First-principles data

## ordered NbSi₀.₇₅Ge₀.₂₅Te [I4̄2m]
HSE06+D3(BJ) results
remark: doubtful: it includes the strain energy of another functional's geometry
formation energy per atom: -0.57 eV per atom

## ordered CdS₀.₂₅Te₀.₇₅ [P3m1]
HSE06 results
formation energy per atom: -0.59 eV per atom

## Cs₂GaCl₅ [I4mm]
PET-OMat-S (machine-learned potential) results
formation energy per atom: -1.79 eV per atom

## Al₂SeSH₂ [P1]
rVV10 results
formation energy per atom: -0.57 eV per atom

## Ga₂B₂N₂SbAs [Cm]
GGA-PBEsol results
formation energy per atom: -0.08 eV per atom

## Ca2Au2SeTeF2 [P4mm]
r2SCAN+rVV10 results
formation energy per atom: -2.01 eV per atom

## TiCo3Zn2 [P4/mmm]
GGA-PBEsol results
formation energy per atom: -0.22 eV per atom

## ZrAgAu [I4mm]
GGA-PBEsol results
formation energy per atom: -0.39 eV per atom